Relaxed structures from a DFT study of Ge on P's site at the In core of the 90° Shockley partial in InP (F-43m)

They can include metastable forms and reference structures, such as a clean host or a free molecule. Learned potentials proposed many of the starting structures, and made any amorphous part.

The defect in the dipole's cell (GeIn288P287, charge +2, net moment 1 μB), relaxed in r2SCAN:
576
Lattice="20.4103 -20.5032 0.021 22.9027 20.5032 -0.0398 0 0 16.707" pbc="T T T"
In 23.628 -16.651 0.021
P 16.286 -14.108 0.012
P 23.515 -14.095 0.01
In 18.703 -13.249 0.011
P 11.418 -10.69 0.025
In 30.707 -6.414 0.018
In 9 -6.342 0.02
P 30.787 -3.851 0.003
P 37.709 -3.927 -0.001
P 8.982 -3.761 0.024
In 3.998 -2.983 0.016
In 1.152 0.429 0.013
P 36.885 2.927 -0.006
In 39.302 3.838 -0.024
P 17.389 6.386 -0.006
P 24.587 6.423 -0.011
P 31.875 6.35 0.038
In 34.303 7.23 -0.005
In 19.791 7.252 -0.012
In 27.012 7.271 -0.003
P 12.655 9.818 -0.015
P 19.83 9.808 -0.002
P 27.062 9.836 -0.007
In 15.052 10.644 0.028
In 22.229 10.682 -0.012
In 29.484 10.695 0.009
P 22.195 13.243 -0.016
P 29.482 13.269 -0.011
In 17.406 14.031 -0.006
In 24.601 14.1 -0.019
P 24.488 16.659 -0.034
In 19.657 17.491 -0.03
P 3.593 -0.441 0.087
In 8.388 0.552 0.068
In 31.858 3.772 0.11
P 15.017 13.188 0.085
In 33.194 -3.082 0.287
P 33.942 -0.613 0.902
P 36.016 -0.63 1.743
P 12.784 -3.829 2.009
P 30.042 -0.491 1.998
P 15.629 -0.42 1.959
P 22.914 -0.429 2.041
In 18.083 0.419 2.019
In 40.879 0.441 2.044
In 25.362 0.451 1.981
In 11.392 0.687 2.027
In 9.051 7.332 2.037
P 17.64 -17.517 2.093
In 20.048 -16.654 2.101
P 19.919 -14.101 2.097
P 27.08 -14.027 2.079
In 15.032 -13.292 2.101
In 22.32 -13.24 2.097
P 15.041 -10.714 2.098
P 22.288 -10.684 2.087
P 29.446 -10.64 2.077
In 31.86 -9.873 2.085
In 10.212 -9.794 2.117
In 17.464 -9.844 2.095
In 24.681 -9.81 2.089
P 17.522 -7.275 2.092
P 24.721 -7.256 2.08
P 31.85 -7.341 2.088
P 10.236 -7.205 2.11
In 12.69 -6.393 2.063
In 19.946 -6.416 2.084
In 27.118 -6.405 2.08
P 20.095 -3.854 2.08
P 5.276 -3.802 2.11
P 27.225 -3.849 2.067
In 36.526 -3.141 2.101
In 15.253 -2.969 2.051
In 22.518 -2.973 2.067
In 29.623 -3.031 2.087
In 7.707 -2.917 2.125
In 4.867 0.444 2.129
P 4.411 2.979 2.081
P 18.437 2.963 2.059
P 25.683 2.995 2.053
P 11.341 3.193 2.101
In 35.546 3.705 2.08
In 20.85 3.845 2.059
In 28.145 3.823 2.067
In 6.748 3.941 2.068
In 13.771 3.929 2.07
P 35.507 6.301 2.07
P 20.979 6.4 2.075
P 28.229 6.389 2.078
P 13.823 6.462 2.077
In 30.667 7.227 2.13
In 16.231 7.261 2.083
In 23.386 7.278 2.075
P 16.244 9.804 2.109
P 23.436 9.838 2.078
P 30.701 9.809 2.097
In 18.638 10.66 2.087
In 25.85 10.699 2.079
P 18.597 13.212 2.09
P 25.834 13.264 2.071
In 20.985 14.084 2.074
In 28.252 14.132 2.076
P 20.861 16.64 2.058
In 23.25 17.507 2.052
P 22.884 20.055 2.055
In 34.234 -6.529 2.22
P 7.378 -0.352 2.238
P 33.029 2.881 2.248
P 34.174 -3.994 2.409
In 32.349 0.414 2.644
In 28.818 0.431 4.031
In 37.103 0.42 3.993
In 11.612 -2.983 4.119
P 12.304 -0.485 4.06
P 19.245 -0.433 4.138
P 26.427 -0.431 4.117
P 39.589 -0.443 4.059
In 21.709 0.436 4.127
P 14.906 2.985 4.136
P 22.039 2.983 4.143
P 36.856 2.961 4.149
In 39.298 3.823 4.133
In 24.469 3.854 4.14
P 10.232 6.574 4.149
P 24.472 16.653 4.143
In 19.657 17.522 4.133
P 21.245 -17.527 4.186
In 23.636 -16.658 4.194
P 16.281 -14.122 4.183
P 23.511 -14.106 4.185
In 18.699 -13.259 4.182
In 25.893 -13.227 4.187
P 11.421 -10.702 4.198
P 18.681 -10.699 4.177
P 25.853 -10.68 4.177
In 13.843 -9.819 4.185
In 21.091 -9.836 4.175
In 28.244 -9.842 4.171
P 21.143 -7.277 4.167
P 28.249 -7.306 4.17
P 13.881 -7.239 4.178
In 30.664 -6.578 4.183
In 16.318 -6.388 4.172
In 23.545 -6.399 4.165
In 9.032 -6.281 4.2
P 30.644 -4.057 4.16
P 37.72 -3.903 4.201
P 16.434 -3.813 4.169
P 23.683 -3.843 4.155
P 9.058 -3.668 4.212
In 3.974 -2.989 4.186
In 18.896 -2.982 4.16
In 26.087 -2.977 4.152
P 3.62 -0.438 4.179
In 1.189 0.43 4.155
In 14.691 0.431 4.152
P 29.342 2.948 4.177
P 7.85 3.124 4.18
In 17.303 3.847 4.153
In 10.19 4.063 4.207
P 31.872 6.342 4.242
P 17.397 6.397 4.172
P 24.594 6.415 4.156
In 34.306 7.214 4.165
In 12.649 7.317 4.162
In 19.798 7.256 4.164
In 27.018 7.273 4.161
P 12.645 9.849 4.168
P 19.83 9.809 4.171
P 27.073 9.842 4.163
In 15.057 10.626 4.205
In 22.228 10.681 4.166
In 29.497 10.715 4.176
P 22.191 13.238 4.161
P 29.51 13.298 4.163
In 17.407 14.046 4.184
In 24.595 14.095 4.156
In 31.843 3.764 4.332
P 15.037 13.162 4.26
In 8.367 0.62 4.435
In 32.931 -3.117 4.487
P 32.25 -0.629 5.125
In 10.831 0.647 5.768
P 30.168 -0.623 5.942
P 36.137 -0.504 6.138
In 40.849 0.423 6.148
P 17.536 -7.267 6.247
P 20.103 -3.852 6.237
In 29.585 -3.117 6.233
In 22.524 -2.973 6.242
P 22.893 -0.428 6.217
In 25.316 0.464 6.222
P 18.459 2.972 6.243
P 25.66 3.006 6.239
P 11.408 3.095 6.204
In 20.874 3.845 6.238
In 13.79 3.913 6.21
In 28.108 3.852 6.236
P 13.828 6.45 6.236
In 23.394 7.269 6.246
P 25.812 13.239 6.245
In 20.987 14.095 6.246
In 28.226 14.093 6.246
P 20.857 16.654 6.225
In 23.247 17.519 6.229
P 22.891 20.07 6.195
P 17.613 -17.531 6.264
In 20.028 -16.67 6.271
P 19.907 -14.114 6.272
P 27.074 -14.044 6.291
In 15.077 -13.252 6.275
In 22.309 -13.251 6.273
P 15.063 -10.688 6.267
P 22.28 -10.694 6.266
P 29.442 -10.63 6.27
In 31.856 -9.856 6.285
In 10.216 -9.797 6.285
In 17.483 -9.831 6.262
In 24.671 -9.817 6.262
P 24.708 -7.265 6.257
P 31.851 -7.32 6.294
P 10.235 -7.206 6.286
In 12.677 -6.354 6.274
In 19.957 -6.412 6.251
In 27.107 -6.429 6.259
P 5.217 -3.852 6.273
P 27.189 -3.879 6.253
P 12.747 -3.762 6.288
In 36.521 -3.051 6.274
In 15.245 -2.963 6.282
In 7.624 -2.948 6.281
P 15.649 -0.41 6.345
In 4.663 0.431 6.328
In 18.12 0.428 6.267
P 4.377 2.982 6.279
In 35.641 3.829 6.28
In 6.729 3.915 6.291
P 20.986 6.402 6.25
P 28.218 6.41 6.257
P 35.557 6.389 6.256
In 9.039 7.341 6.252
In 16.231 7.266 6.262
In 30.654 7.253 6.306
P 16.246 9.808 6.293
P 23.432 9.827 6.252
P 30.697 9.827 6.271
In 18.642 10.656 6.26
In 25.845 10.678 6.252
P 18.606 13.205 6.263
In 34.246 -6.52 6.363
P 7.047 -0.443 6.362
P 33.216 2.934 6.43
P 34.2 -3.978 6.482
In 33.853 0.461 6.819
P 10.655 -0.447 8.107
P 26.61 -0.418 8.241
In 29.108 0.441 8.182
In 37.382 0.395 8.171
P 13.903 -7.263 8.336
P 21.142 -7.267 8.344
In 16.34 -6.424 8.342
In 23.547 -6.391 8.345
P 16.485 -3.862 8.329
P 23.692 -3.829 8.333
In 11.3 -2.959 8.286
In 18.931 -3.003 8.333
In 26.098 -2.947 8.333
P 19.338 -0.462 8.311
P 39.777 -0.456 8.287
In 21.748 0.442 8.31
P 36.886 2.924 8.347
P 7.931 2.998 8.345
P 22.051 2.989 8.33
P 29.373 2.979 8.304
P 14.942 3.136 8.333
In 39.304 3.832 8.329
In 17.361 3.897 8.334
In 24.473 3.869 8.331
In 10.268 3.95 8.298
P 17.422 6.437 8.349
P 24.588 6.422 8.341
P 10.245 6.484 8.315
In 34.304 7.229 8.348
In 12.648 7.282 8.326
In 19.822 7.28 8.341
In 27.012 7.264 8.35
P 12.65 9.815 8.337
P 27.053 9.825 8.347
In 22.237 10.691 8.341
P 22.192 13.248 8.338
P 29.451 13.241 8.343
In 17.406 14.031 8.347
In 24.597 14.099 8.335
P 24.472 16.656 8.321
In 19.66 17.492 8.324
P 21.22 -17.529 8.367
In 23.605 -16.652 8.378
P 16.289 -14.115 8.366
P 23.506 -14.096 8.365
In 18.705 -13.253 8.364
In 25.877 -13.18 8.359
P 11.418 -10.69 8.379
P 18.682 -10.691 8.354
P 25.869 -10.635 8.353
In 13.847 -9.836 8.357
In 21.092 -9.829 8.354
In 28.263 -9.777 8.351
P 28.302 -7.23 8.352
In 8.962 -6.387 8.375
In 30.707 -6.413 8.37
P 37.71 -3.926 8.352
P 8.873 -3.819 8.379
P 30.788 -3.85 8.357
In 3.978 -2.989 8.371
P 3.564 -0.447 8.439
In 1.132 0.423 8.367
In 8.219 0.436 8.438
P 31.875 6.351 8.391
P 19.839 9.83 8.352
In 15.048 10.643 8.381
In 29.474 10.675 8.363
P 15.016 13.187 8.438
In 14.626 0.628 8.456
In 31.857 3.772 8.463
In 33.195 -3.082 8.64
P 33.944 -0.613 9.256
In 11.93 0.645 9.973
P 36.019 -0.63 10.097
P 12.754 -3.763 10.302
In 25.369 0.453 10.334
P 27.074 -14.043 10.427
P 15.046 -10.721 10.444
P 22.286 -10.683 10.443
P 29.442 -10.638 10.428
In 17.469 -9.85 10.444
In 31.857 -9.873 10.437
In 24.678 -9.805 10.443
P 17.53 -7.282 10.437
P 24.719 -7.252 10.434
P 31.85 -7.34 10.441
In 12.678 -6.351 10.391
In 19.951 -6.418 10.435
In 27.116 -6.399 10.436
P 20.104 -3.855 10.429
P 27.223 -3.844 10.422
In 15.264 -2.984 10.392
In 22.525 -2.968 10.419
In 29.623 -3.029 10.44
P 15.832 -0.464 10.413
P 30.038 -0.489 10.351
P 22.923 -0.425 10.393
In 18.237 0.433 10.406
In 40.883 0.438 10.406
P 4.39 2.975 10.434
P 18.479 2.982 10.422
P 25.686 2.998 10.41
P 11.409 3.099 10.392
In 35.546 3.704 10.433
In 28.147 3.824 10.422
In 6.735 3.918 10.398
In 20.884 3.857 10.421
In 13.781 3.978 10.432
P 35.506 6.3 10.424
P 20.993 6.411 10.43
P 28.231 6.39 10.433
P 13.835 6.5 10.433
In 9.04 7.334 10.382
In 16.246 7.28 10.442
In 23.398 7.282 10.431
P 23.437 9.839 10.432
In 18.644 10.67 10.443
In 25.849 10.695 10.434
P 18.599 13.22 10.445
P 25.823 13.257 10.427
In 20.987 14.088 10.43
In 28.239 14.117 10.435
P 20.861 16.644 10.415
In 23.25 17.509 10.412
P 22.891 20.058 10.426
P 17.637 -17.521 10.451
In 20.043 -16.656 10.461
P 19.917 -14.103 10.453
In 15.033 -13.298 10.452
In 22.316 -13.24 10.454
In 10.214 -9.791 10.472
P 10.235 -7.201 10.46
P 5.243 -3.822 10.468
In 36.527 -3.142 10.455
In 7.662 -2.933 10.506
In 4.802 0.434 10.504
In 30.669 7.227 10.486
P 16.25 9.819 10.464
P 30.703 9.809 10.451
In 34.234 -6.529 10.574
P 7.264 -0.387 10.633
P 33.027 2.881 10.601
P 34.175 -3.994 10.763
In 32.347 0.415 10.996
P 12.363 -0.459 12.224
In 37.103 0.421 12.348
P 39.589 -0.442 12.418
In 28.817 0.432 12.387
P 21.245 -17.527 12.547
P 16.281 -14.122 12.537
P 23.51 -14.106 12.542
In 18.698 -13.259 12.538
In 25.892 -13.227 12.531
P 18.68 -10.698 12.532
P 25.852 -10.68 12.528
In 13.842 -9.819 12.521
In 21.09 -9.835 12.53
In 28.243 -9.842 12.524
P 21.142 -7.275 12.522
P 28.248 -7.305 12.524
P 13.882 -7.239 12.492
In 30.663 -6.578 12.536
In 16.323 -6.404 12.517
In 23.543 -6.396 12.521
P 30.643 -4.057 12.513
P 16.449 -3.835 12.505
P 23.682 -3.84 12.511
In 18.907 -2.988 12.508
In 26.087 -2.974 12.509
In 11.645 -2.942 12.462
P 19.308 -0.444 12.538
P 26.425 -0.428 12.476
In 1.194 0.429 12.536
In 14.731 0.42 12.517
In 21.754 0.438 12.502
P 29.342 2.949 12.533
P 14.914 2.984 12.481
P 22.049 2.987 12.512
P 36.856 2.961 12.504
P 7.862 3.115 12.503
In 17.306 3.847 12.507
In 39.298 3.823 12.49
In 24.477 3.858 12.502
In 10.214 4.027 12.477
P 17.405 6.399 12.525
P 24.598 6.419 12.515
P 10.241 6.548 12.468
In 34.306 7.215 12.519
In 12.646 7.327 12.516
In 19.803 7.259 12.518
In 27.023 7.277 12.518
P 19.834 9.811 12.526
P 27.077 9.846 12.518
P 12.643 9.857 12.523
In 22.231 10.683 12.522
In 29.501 10.72 12.531
P 22.193 13.24 12.517
P 29.517 13.305 12.517
In 17.407 14.048 12.54
In 24.597 14.096 12.515
P 24.474 16.654 12.504
In 19.657 17.523 12.491
In 23.636 -16.659 12.552
P 11.421 -10.701 12.551
In 9.04 -6.269 12.553
P 37.72 -3.901 12.557
P 9.081 -3.654 12.559
In 3.977 -2.989 12.555
P 3.625 -0.438 12.588
P 31.872 6.343 12.598
In 15.058 10.629 12.561
P 15.037 13.164 12.615
In 8.377 0.607 12.739
In 31.842 3.764 12.686
In 32.931 -3.117 12.841
P 32.249 -0.629 13.477
In 10.882 0.682 13.944
P 30.167 -0.624 14.296
P 36.134 -0.504 14.491
In 40.846 0.426 14.508
P 11.4 3.13 14.512
P 17.615 -17.527 14.621
In 20.031 -16.667 14.63
P 19.907 -14.111 14.629
P 27.084 -14.033 14.634
In 15.075 -13.247 14.626
In 22.31 -13.25 14.628
P 15.058 -10.682 14.613
P 22.279 -10.692 14.621
P 29.449 -10.641 14.615
In 31.857 -9.853 14.641
In 10.216 -9.793 14.639
In 17.48 -9.831 14.617
In 24.672 -9.818 14.614
P 17.531 -7.268 14.604
P 24.707 -7.266 14.611
P 31.85 -7.318 14.649
P 10.243 -7.204 14.634
In 12.694 -6.38 14.6
In 19.953 -6.413 14.607
In 27.106 -6.432 14.614
P 20.1 -3.854 14.595
P 27.188 -3.881 14.608
P 5.258 -3.831 14.631
P 12.782 -3.812 14.598
In 29.584 -3.118 14.587
In 15.256 -2.992 14.612
In 22.522 -2.975 14.6
In 36.519 -3.05 14.629
P 22.904 -0.431 14.6
In 18.112 0.422 14.632
In 25.323 0.465 14.59
P 4.403 2.983 14.629
P 18.439 2.966 14.604
P 25.663 3.007 14.6
In 20.856 3.842 14.6
In 35.64 3.831 14.634
In 6.748 3.931 14.607
In 13.784 3.92 14.551
In 28.11 3.854 14.593
P 20.981 6.399 14.607
P 28.219 6.413 14.614
P 35.557 6.39 14.609
P 13.833 6.457 14.583
In 9.057 7.326 14.58
In 16.234 7.266 14.614
In 23.391 7.27 14.602
P 16.248 9.808 14.647
P 23.435 9.829 14.607
P 30.698 9.83 14.626
In 18.644 10.655 14.615
In 25.85 10.686 14.607
P 18.608 13.204 14.618
P 25.827 13.249 14.6
In 20.988 14.095 14.602
In 28.243 14.11 14.603
P 20.858 16.653 14.582
In 23.248 17.519 14.588
P 22.886 20.07 14.564
In 34.245 -6.519 14.718
In 7.681 -2.939 14.65
P 15.657 -0.444 14.693
In 4.74 0.436 14.711
In 30.654 7.256 14.662
P 34.199 -3.977 14.836
P 7.161 -0.418 14.766
P 33.216 2.935 14.784
In 33.85 0.461 15.172
Ge 11.493 -0.344 16.358
In 29.112 0.439 16.538
In 37.376 0.397 16.524
P 39.768 -0.457 16.64
P 26.616 -0.422 16.602
In 14.258 0.5 16.642
In 10.284 3.979 16.624
P 21.238 -17.524 16.719
In 25.887 -13.18 16.708
P 18.678 -10.687 16.711
P 25.873 -10.635 16.704
In 13.848 -9.837 16.71
In 21.089 -9.828 16.709
In 28.271 -9.788 16.7
P 13.901 -7.269 16.688
P 21.138 -7.266 16.701
P 28.304 -7.24 16.703
In 16.335 -6.421 16.701
In 23.545 -6.395 16.7
P 16.474 -3.861 16.691
P 23.69 -3.834 16.69
In 18.918 -3.008 16.689
In 26.096 -2.951 16.689
In 11.467 -2.948 16.668
P 19.306 -0.465 16.687
In 21.721 0.439 16.678
P 14.842 3.009 16.671
P 22.04 2.985 16.686
P 29.375 2.978 16.659
P 7.938 3.066 16.694
In 17.265 3.831 16.687
In 24.464 3.869 16.686
P 10.256 6.506 16.664
In 12.663 7.285 16.678
